Calculated properties

formula	space group	case	theory	remark	result
the gas-phase reaction Cu(acnac) → Cu + acnac	-	acnac: 4-methylamino-3-penten-2-onato	r2SCAN-D4//PBE0-D3(BJ)	not checked against measurements	bond dissociation enthalpy, ΔH_298 348.3 kJ mol⁻¹
threefold-coordinated Si atom with one dangling bond and three C neighbours, near the interface between Al2O3 and 4H-SiC(0001)	-	at a depth of 0.9 Å in 4H-SiC, measured from interface 1 between its Si face (0001) and Al2O3	HSE06	one site in one model; this method missed its lab check	A_iso(29Si) of the atom with the highest spin population, q = 0 -520.1 MHz
orthorhombic Ge2 Lu1	Cmcm	structure optimized with r2SCAN, axes chosen so that b > a > c	HSE06	-	areal ballistic conductance for transport normal to the (111) plane 0.634 ×10¹⁵ S/m²
gas-phase dissociative ionization e⁻ + Mo(NtBu)2(NMe2)2 → Mo(NtBu)2(NMe2)⁺ + NMe2 + 2 e⁻	-	-	r2SCAN-D4//ωB97X-D3(BJ)	not checked against measurements	E_th (thermochemical, 0 K) 9.28 eV
interstitial O in amorphous InGaZnO4 of low density (5.53 g/cm³)	-	at a site where it rests at charge 0 as a peroxide ion, with O bonded to Ga at 1.91 Å, Zn at 2.02 Å, and O bonded to Zn at 1.90 Å, In at 2.20 Å, Fermi level at the conduction band minimum, against ½O2	HISS	a learned potential made the glass; not checked against measurements, and a related check on crystals missed; a single hole may be bound too weakly; one site in one model; includes a lasting rearrangement of the glass; a lower form of another sort isn't counted	formation energy in charge state -1 0.02 eV
transfer of one hydrogen atom from CoH(PF3)4* to the surface, leaving Co(PF3)4*, on CoAl(110) (Al/Co-terminated, 1.9 preadsorbed PF3/nm²)	-	lateral cell area: 1.6 nm²	harmonic transition-state theory on optB88-vdW//rev-vdW-DF2	the same calculation in rev-vdW-DF2 missed its lab check on clean surfaces' barriers; the program warned about an electronic state; may be too fast, as any rise to the separated fragments isn't counted	log₁₀ of the forward rate constant k_f (s⁻¹) at 200 °C 10.0; log₁₀ of the forward rate constant k_f (s⁻¹) at 300 °C 10.6; log₁₀ of the forward rate constant k_f (s⁻¹) at 400 °C 11.0; decadic logarithm of the reactive sticking coefficient at 300 °C in the absence of blocking by the layer -0.1
Ti-terminated rock-salt TiN(111) / bcc Mo(110) junction	-	layers bottom-up, 9:10 surface cells, max. strain 0.7%, close-packed directions parallel	RPBE	the same calculation in r2SCAN missed its lab check; an idealized interface	adhesion energy of molybdenum on TiN 4.46 J m-2
amorphous SiO2 on β-Ga2O3(001)	-	Ga atom (bonded to 5 O at 1.87 to 2.04 Å; 1.2 Å into the β-Ga2O3 from the interface) in a stack	r2SCAN ΔSCF on HSE06 geometries	atoms' shifts narrowly missed their lab check; one small model of the interface	Ga 2p core-level shift relative to the mean binding energy inside the β-Ga2O3 0.49 eV
clean Ru(0001) vs. methylated amorphous SiO2 as a proxy for SiOCH, with Si-CH3 and OH densities of 2.8 and 1.4 nm⁻²	-	initial uptake of (1,3-cyclohexadiene)(p-cymene)ruthenium after the inhibitor acetic acid (100 Pa; a layer with a one-molecule gap in each cell wherever it stays, which leaves SiOCH with none), at 10 Pa precursor	transition-state theory on r2SCAN+rVV10 (no better than guessing on published processes)	this method missed its lab check on sticking probabilities; first steps on ideal surfaces, not a film's selectivity; one patch of a glass that a learned potential made; the limits are for a further step that takes 1 s or no time; the slab may have a lower form; this approach missed its lab check on selectivity; uptake on Ru(0001) is rough; uptake on SiOCH may be too low	lower limit of log10 r_uptake(Ru(0001)) − log10 r_uptake(SiOCH) at 150 °C -7.3; lower limit of log10 r_uptake(Ru(0001)) − log10 r_uptake(SiOCH) at 250 °C -5.9; lower limit of log10 r_uptake(Ru(0001)) − log10 r_uptake(SiOCH) at 350 °C -4.8; upper bound for the uptake rate on Ru(0001) relative to that on SiOCH, as log10, at 150 °C -2.0; upper bound for the uptake rate on Ru(0001) relative to that on SiOCH, as log10, at 250 °C 0.9; upper bound for the uptake rate on Ru(0001) relative to that on SiOCH, as log10, at 350 °C 3.0
tetragonal strontium titanate	-	Cu_Ti, charge -2, spin 1/2, about C1 symmetry, nucleus: Ti with 6 O at 1.80 to 2.06 Å, 3.86 Å from the atom with the most spin	r2SCAN on HSE06 geometries	hardly checked against measurements for such a metal; some of the distortion may be the host's own; in a test radical the isotropic part was over 25% off the all-electron value	isotropic part of the ⁴⁷Ti hyperfine tensor -4.40 MHz; dipolar hyperfine constant T for ⁴⁷Ti (A∥ = a_iso + 2T) -0.42 MHz
gaseous OsOF⁺	-	singlet, cation of: fluorooxoosmium	ωB97M-V//ωB97X-D3(BJ)	a ground state's spin is unsure; spin-contaminated	triplet energy relative to the singlet (without ZPE) 0.11 eV
orthorhombic dinickel silicide	Pnma	one C atom captured by the Ni monovacancy, energetically most favorable Ni site, C adjacent to 3 Ni and 3 Si	r2SCAN	-	nearest C–Ni separation 1.93 Å; nearest C–Si separation 1.94 Å; off-center displacement of C from the vacancy at the nearest ideal Ni site 1.15 Å
cubic germanium	Fd-3m	cleavage fracture along a (111) sheet of H_i defects, H areal density 7.16 nm⁻², i.e. 1 per 2D primitive cell, uncharged cell, interlayer spacing 2.46 Å at the cut	r2SCAN	the electronic state may change as the cut opens; the guests' form in the crystal is probably only metastable	rigid decohesion energy at an opening of 0.25 Å 0.093 J m-2; rigid decohesion energy at an opening of 0.33 Å 0.142 J m-2; rigid decohesion energy at an opening of 0.45 Å 0.218 J m-2; rigid decohesion energy at an opening of 0.65 Å 0.295 J m-2; rigid decohesion energy at an opening of 0.9 Å 0.386 J m-2; rigid decohesion energy at an opening of 1.4 Å 0.481 J m-2
α-cristobalite SiO2(101) surface with 4.9 single silanol groups per nm²	-	O atom (in C13H17HfO4; bonded to C and Hf; accepting an H bond from O) of the adsorbed product of the step O-Hf(MeCp)2(OMe)* + O3 → O-Hf(MeCp)(OMe)(MeCpO3)* (earlier: Hf(MeCp)2Me(OMe) binds at O-H and loses Me as CH4), surface coverage 0.61 nm⁻²	HSE06 ΔSCF on r2SCAN+rVV10 geometries	its lab check passed, but had no case like this; the product may have lower forms	O 1s XPS binding energy referred to the vacuum level of the surface before adsorption and calibrated to a single measured peak 537.41 eV; XPS chemical shift of O 1s from the substrate component -0.54 eV
gas-phase dissociation Sb(NMe2)3 → Sb(NMe2)2 + NMe2	-	-	PBE0-D3(BJ)//ωB97X-D3(BJ)	not checked against measurements	bond dissociation energy at 0 K 2.21 eV
gas-phase negative ion formation via e⁻ + HNiPr2 → (CH3)2CHNHCH(CH2)CH3⁻ + H	-	parent molecule: diisopropylamine	r2SCAN-D4//ωB97X-D3(BJ)	not checked against measurements	E_th (thermochemical, 0 K) 3.88 eV